Calculated properties

| Compound | Space group | Method | Mass density [g cm⁻³] | Decomposition energy (negative if stable) [meV per atom] |
|---|---|---|---|---|
| Li3Mn(CO3)2(O2) | P-1, triclinic | r²SCAN+U | 2.75 | 119 |